Computed values

## O2SnZn [P4mm]
PBE+D3(BJ) results
calculated band gap: 0.00 eV

## cubic perovskite strontium stannate, at 5 GPa
r2SCAN meta-GGA results
calculated band gap: 2.51 eV
experiment: SrSnO3 (perovskite, Pnma) at ambient pressure: optical gap 4.06 eV

## Ge4S3Sn4Te9 [P1], -4.5% uniaxial strain along [100]
HSE06@PBE results
remark: doubtful: the k-points may have missed a band edge, or a crossing of bands
calculated band gap: 0.65 eV

## Ge2SSe3Sn2 [Pm], +1.8% shear strain between [010] and [001]
HSE06@PBE results
calculated band gap: 1.07 eV